MgMn2(PO4)2 (P2_1/c, No. 14)
functional: r2SCAN+U
largest atomic moment: 4.21 μB
magnetisation: 0.00 T
lead of parallel spins over the best other order: -13 meV per magnetic atom

GdCo2In (Pmma, No. 51)
functional: DFT (r2SCAN)
largest atomic moment: 7.15 μB
magnetisation: 0.00 T
size of the spin polarisation at Fermi level: 0.00 %
lead of parallel spins over the best other order: -31 meV per magnetic atom

CrV2Te4 (C2/m, No. 12)
functional: DFT (r2SCAN)
largest atomic moment: 3.52 μB
magnetisation: 0.54 T
size of the spin polarisation at Fermi level: 99 %
lead of parallel spins over the best other order: 10 meV per magnetic atom

CrMnSi2 (P2_1, No. 4)
functional: DFT (r2SCAN)
largest atomic moment: 1.81 μB
magnetisation: 0.73 T
size of the spin polarisation at Fermi level: 77 %
lead of parallel spins over the best other order: 37 meV per magnetic atom

RaMnPF (P4/nmm)
functional: DFT (r2SCAN)
largest atomic moment: 3.90 μB
magnetisation: 0.00 T
lead of parallel spins over the best other order: -464 meV per magnetic atom

Ba6Mo3O14 (P3, No. 143)
functional: r2SCANh
largest atomic moment: 1.03 μB
magnetisation: 0.00 T
lead of parallel spins over the best other order: -8 meV per magnetic atom

MnCo2Al4 (P4/mmm)
functional: DFT (r2SCAN)
largest atomic moment: 3.06 μB
magnetisation: 0.34 T
size of the spin polarisation at Fermi level: 6 %
lead of parallel spins over the best other order: 6 meV per magnetic atom

Bi2CuFeO6 (R3, No. 146)
functional: r2SCAN+U
largest atomic moment: 3.78 μB
magnetisation: 0.29 T

CoIr2 (Immm, No. 71)
functional: DFT (r2SCAN)
remark: the magnetic order is undecided
largest atomic moment: 1.77 μB
magnetisation: 0.48 T
size of the spin polarisation at Fermi level: 1 %
lead of parallel spins over the best other order: 0.0 meV per magnetic atom

NbFe4Al8 (I4/mmm, No. 139)
functional: DFT (r2SCAN)
largest atomic moment: 1.90 μB
magnetisation: 0.44 T
size of the spin polarisation at Fermi level: 5 %
lead of parallel spins over the best other order: 20 meV per magnetic atom

Y3GeN (P4/mbm)
functional: DFT (PBEsol)
remark: the magnetic order is undecided
largest atomic moment: 0.06 μB
magnetisation: 0.06 T
size of the spin polarisation at Fermi level: 7 %

Sc9Sn3N2 (P-3m1, No. 164)
functional: DFT (r2SCAN)
remark: the magnetic order is undecided
largest atomic moment: 0.26 μB
magnetisation: 0.17 T
size of the spin polarisation at Fermi level: 4 %
lead of parallel spins over the best other order: 1 meV per magnetic atom